Crystal, Case, Theory, Remark, Stable charge state across the band gap of monolayer WS2 [e]
O(Hf)3 dangling-bond defect near the a-HfO2/ML-WS2 interface, "in the amorphous HfO2, 1.5 Å away from interface 2", TASK, one site in one model; shallow levels aren't counted, -1